Simulation summary

With DFT-r2SCAN, we obtain for CaIr₄Zn₈ (I4/mmm) a DOS near EF (about ±0.4 eV) of 0.350 states/eV per atom.

Calculations on a neutral Ga vacancy (10-fold site) in LaFe2Ga9 (P6/mmm) (24-atom cell) with WC yield a DOS near EF (about ±0.4 eV) of 0.550 states/eV per atom.

With DFT-r2SCAN, we obtain for ScZr₈ (I4/mmm) a formation energy per atom of 0.1 eV atom⁻¹.

With MACE-MPA-0 (machine-learned potential), we obtain for a cobalt dopant on a silver site in γ-CuTi-type TiAg (1 in 16) a substitutional energy of 0.5 eV.

Calculations on D88 V₅Si₃ with DFT-PBEsol yield a DOS near EF (about ±0.4 eV) of 0.937 states/eV per atom, a largest atomic spin magnetic moment of 0.000 μB and a near-EF spin polarization of 0.91 %.

With DFT-PBEsol, we obtain for Hf₃Fe₂Cu (P4/mmm) a formation energy per atom of -0.3 eV atom⁻¹.

With DFT-PBEsol, we obtain for the (110) surface of NbCo3Al2 (P4/mmm) (7.8 Å film) a surface formation energy of 2.6 J/m^2.

Calculations on an isolated sheet of Ge₂ZrF₈ (C2/m) (3 layers) with vdW-DF2 yield an ionization potential of 7.7 eV.

Calculations on a neutral gallium vacancy (site 3 of 4) in In₄Ga₄As₃Sb₅ (P1) (32-atom cell, from the pure elements) with DFT-r2SCAN (remark: doubtful) yield an E_f of 2.5 eV.

Calculations on CsRhSe2 (P-3m1) with HISS yield a calculated bandgap of 2.3 eV.

Calculations on a (110) slab of ZrPd₅In₄ (P4/mmm) (7.1 Å film) with DFT-r2SCAN yield a surface formation energy of 0.9 J/m^2.

With HISS, we obtain for an oxygen dopant on a fluorine site (site 1 of 2) in Rb₃SbF₆ (R3) (1 in 24) (remark: doubtful) a calculated widest DOS gap near the Fermi level EF of 2.123 eV.